DFT results

When a defect pair of Ta incorporated on the Hf sublattice and Sr incorporated on the Hf sublattice in monoclinic hafnium dioxide (charge -2, spin 1/2, about C1 symmetry, nucleus: Ta with 7 O at 1.94 to 2.29 Å, part of the defect and with the most spin) is calculated with DD-PBE0 on HSE06 geometries, the net spin on the atom (in its Voronoi cell) is 0.659 electrons.
We ran PBEsol on HSE06 geometries on a defect pair of a Se substitutional and a Pt substitutional in elemental silicon (Si) (charge +1, spin 1/2, about C1 symmetry, nucleus: Si with 4 Si at 2.35 to 2.36 Å, 5.93 Å from the atom with the most spin) (remark: sensitive to the k-mesh) and found that its net spin on the atom (in its Voronoi cell) is 0.022 electrons.
We ran HSE06 on Fe incorporated on the Si sublattice in β-carborundum (3C polytype, charge +1, spin 1/2, about D2d symmetry, nucleus: Si with 4 C at 1.88 to 1.89 Å, 4.36 Å from the atom with the most spin, mean of 2 alike) (remark: the ground state is unsure; may be spin-contaminated) and found that its net spin on the atom (in its Voronoi cell) is 0.000 electrons.